Compound, Case, Method, Remark, Highest filled level relative to the wurtzite phase's (aligned at the anions) [eV], Lowest empty level relative to the wurtzite phase's (aligned at the anions) [eV]
"layered hexagonal phase of AlN with a neodymium cation fraction of 8.33%, constrained to stay flat", "unstressed, disorder represented by a single Al₄₄Nd₄N₄₈ quasirandom cell", HSE06 on r²SCAN+rVV10 geometries, not checked against measurements; 4f levels left out, 0.86, -0.18
layered hexagonal (held flat) Al0.67Sc0.33N with B on 16.7% of the cation sites, "stress-free, one quasi-random Al24Sc16B8N48 cell", HSE06 on r²SCAN+rVV10 geometries, not checked against measurements, 0.75, -0.26
rock salt AlN with Ca on 4.17% of the cation sites and O on 4.17% of the anion sites, "stress-free, one quasi-random Al46Ca2N46O2 cell", HSE06 on r²SCAN+rVV10 geometries, not checked against measurements, 0.64, 1.21
rs-GaN with 25 cation% Mg and 12.5 cation% Ta, "unstressed, disorder represented by a single Ga₃₀Mg₁₂Ta₆N₄₈ quasirandom cell", HSE06 on r²SCAN+rVV10 geometries, not checked against measurements, -0.30, -0.15
B3-type GaN with La at 33.3% cation-site occupancy, "unstressed, disorder represented by a single Ga₃₂La₁₆N₄₈ quasirandom cell", HSE06 on r²SCAN+rVV10 geometries, not checked against measurements, -0.11, 0.11
B3-type AlN with Y at 33.3% cation-site occupancy, "unstressed, disorder represented by a single Al₃₂Y₁₆N₄₈ quasirandom cell", HSE06 on r²SCAN+rVV10 geometries, not checked against measurements, -0.07, -0.28
"layered hexagonal phase of Al₀.₆₇Sc₀.₃₃N with a gallium cation fraction of 16.7%, constrained to stay flat", "unstressed, disorder represented by a single Al₂₄Sc₁₆Ga₈N₄₈ quasirandom cell", HSE06 on r²SCAN+rVV10 geometries, not checked against measurements, 1.23, -0.49
zinc blende GaN, stress-free, HSE06 on r²SCAN+rVV10 geometries, not checked against measurements, 0.01, -0.19
"layered hexagonal phase of AlN with an indium cation fraction of 50%, constrained to stay flat", "unstressed, disorder represented by a single Al₂₄In₂₄N₄₈ quasirandom cell", HSE06 on r²SCAN+rVV10 geometries, not checked against measurements, 0.46, 0.14
B3-type Al₀.₈₃Sc₀.₁₇N with Lu at 8.33% cation-site occupancy, "unstressed, disorder represented by a single Al₃₆Sc₈Lu₄N₄₈ quasirandom cell", HSE06 on r²SCAN+rVV10 geometries, not checked against measurements, -0.08, -0.83
zinc blende Ga0.75Sc0.25N with B on 8.33% of the cation sites, "stress-free, one quasi-random Ga32Sc12B4N48 cell", HSE06 on r²SCAN+rVV10 geometries, not checked against measurements, -0.12, -0.20